First-principles data

r2SCAN+rVV10 gives La<sub>2</sub>YAs<sub>2</sub> in P4/mbm a mean Bader basin volume (La) of 24.0 Å³, a mean Bader basin volume (Y) of 24.7 Å³ and a mean Bader basin volume (As) of 31.4 Å³.